Calculated properties

Q: What does PBEsol give for FePd (P4/mmm) (in the NiFe lattice)?
A: The average nearest-neighbour interatomic distance is 2.374 angstrom and the average distance from the Pd site to its 12 nearest neighbors is 2.561 angstrom.

Q: What does PBEsol give for MnHgS2 (Cm) (in the CdMnS2 lattice)?
A: The average nearest-neighbour interatomic distance is 2.381 angstrom and the average distance from the Hg site to its 4 nearest neighbors is 2.523 angstrom.

Task: estimate the PBEsol result for InAgNi2 (P-6m2) (+3% biaxial strain in (0001), no Poisson relaxation).
Answer: average nearest-neighbour interatomic distance 2.607 angstrom, shortest In–neighbor distance in the first coordination shell 2.629 angstrom and longest In bond length in the first coordination shell 3.355 angstrom

Q: What does PBEsol give for Cd6S5Te (P3m1) (-2.25% biaxial strain in (0001), no Poisson relaxation)?
A: The average nearest-neighbour interatomic distance is 2.511 angstrom, the shortest Cd–neighbor distance in the first coordination shell is 2.464 angstrom and the longest Cd bond length in the first coordination shell is 2.767 angstrom.

Q: What does PBEsol give for GaScYN3 (Cm) (-3% biaxial strain in (001), no Poisson relaxation)?
A: The average nearest-neighbour interatomic distance is 2.125 angstrom, the shortest Ga–neighbor distance in the first coordination shell is 2.011 angstrom and the longest Ga bond length in the first coordination shell is 2.313 angstrom.

Q: What does PBEsol give for 10H-SiC (P3m1) (+3.6% biaxial strain in (0001), no Poisson relaxation)?
A: The average nearest-neighbour interatomic distance is 1.906 angstrom, the shortest C–neighbor distance in the first coordination shell is 1.903 angstrom and the longest C bond length in the first coordination shell is 1.942 angstrom.

Task: estimate the PBEsol result for Y3Si6N11 (P4bm) (+1% biaxial strain in (001), no Poisson relaxation).
Answer: average nearest-neighbour interatomic distance 1.819 angstrom, shortest Si–neighbor distance in the first coordination shell 1.688 angstrom and longest Si bond length in the first coordination shell 1.761 angstrom

Task: estimate the PBE result for Na3OCl (Pm-3m) (on the lattice of Na3OBr).
Answer: average nearest-neighbour interatomic distance 2.495 angstrom and average distance from the Cl site to its 12 nearest neighbors 3.259 angstrom

Task: estimate the PBE result for Ge4S7Se (R3m) (on the lattice of Sn4S7Se).
Answer: average nearest-neighbour interatomic distance 2.514 angstrom and average distance from the Ge site to its 6 nearest neighbors 2.546 angstrom

Task: estimate the PBEsol result for Zr2HfGeO8 (I-4) (+1% biaxial strain in (001), no Poisson relaxation).
Answer: average nearest-neighbour interatomic distance 1.954 angstrom, shortest Zr–neighbor distance in the first coordination shell 2.052 angstrom and longest Zr bond length in the first coordination shell 2.243 angstrom

Task: estimate the PBEsol result for InGa2AsSb2 (I-4m2) (+4.5% shear, axes [001] and [110]).
Answer: average nearest-neighbour interatomic distance 2.805 angstrom, shortest Sb–neighbor distance in the first coordination shell 2.848 angstrom and longest Sb bond length in the first coordination shell 3.042 angstrom

Q: What does PBE give for AlInScN3 (P3m1) (+3.6% shear, axes [1-100] and [0001])?
A: The average nearest-neighbour interatomic distance is 2.158 angstrom, the shortest In–neighbor distance in the first coordination shell is 2.243 angstrom and the longest In bond length in the first coordination shell is 2.364 angstrom.

Q: What does PBEsol give for LaGa2 (P6/mmm) (+1.5% biaxial strain in the (0001) plane, other dimensions held)?
A: The average nearest-neighbour interatomic distance is 2.789 angstrom, the shortest La–neighbor distance in the first coordination shell is 3.333 angstrom and the longest La bond length in the first coordination shell is 3.333 angstrom.

Q: What does PBEsol give for Ag5NiSn2 (Pmm2) (+4.5% shear strain between [001] and [010])?
A: The average nearest-neighbour interatomic distance is 2.786 angstrom, the shortest Ag–neighbor distance in the first coordination shell is 2.794 angstrom and the longest Ag bond length in the first coordination shell is 3.102 angstrom.

Task: estimate the PBE result for YPdZnAl (F-43m) (on the lattice of ScPdZnAl).
Answer: average nearest-neighbour interatomic distance 2.770 angstrom and average distance from the Y site to its 8 nearest neighbors 2.770 angstrom

Task: estimate the PBE result for Co2CS (Pmn21) (in the Co2CSe lattice).
Answer: average nearest-neighbour interatomic distance 2.005 angstrom and average distance from the S site to its 4 nearest neighbors 2.343 angstrom